DFT results

According to DFT (r2SCAN), tetragonal Ca<sub>5</sub>Sn<sub>2</sub>Bi (I4/mcm, tetragonal) has a shear modulus of 27.4 GPa, a modulus of elasticity of 65.5 GPa, a lateral contraction ratio ν of 0.20, a density ρ of 4.22 g/cc, a bulk modulus B of 35.1 GPa and a universal elastic anisotropy (A<sub>U</sub>) of 0.27.
At the DFT (r2SCAN) level, orthorhombic MgPd<sub>8</sub>Sb<sub>2</sub> (Immm, orthorhombic) shows a shear modulus of 45.9 GPa, a modulus of elasticity of 124 GPa, a lateral contraction ratio ν of 0.36, a density ρ of 10.2 g/cc, a bulk modulus B of 142 GPa and a universal elastic anisotropy (A<sub>U</sub>) of 0.79.
According to r2SCAN+rVV10, triclinic C<sub>22</sub>H<sub>16</sub>CoN<sub>14</sub>S<sub>2</sub> (P-1, triclinic) has a shear modulus of 7.9 GPa, a modulus of elasticity of 20.9 GPa, a lateral contraction ratio ν of 0.32, a density ρ of 1.75 g/cc, a bulk modulus B of 14.7 GPa and a universal elastic anisotropy (A<sub>U</sub>) of 3.5.
According to DFT (r2SCAN), tetragonal ZrZn<sub>2</sub>Al (P4/mmm, tetragonal) has a shear modulus of 77.5 GPa, a modulus of elasticity of 188 GPa, a lateral contraction ratio ν of 0.21, a density ρ of 6.26 g/cc, a bulk modulus B of 110 GPa and a universal elastic anisotropy (A<sub>U</sub>) of 0.13.